vdW-DF3-opt1 predicts that TlCdFBr2 in P2_1/m, #11 has a ΔH_f of -1.4 eV per atom.
SevenNet-0 (machine-learned potential) gives ZnGaAlO4 (zinc gallium aluminum oxide) in I-4, #82 a ΔH_f of -2.1 eV per atom.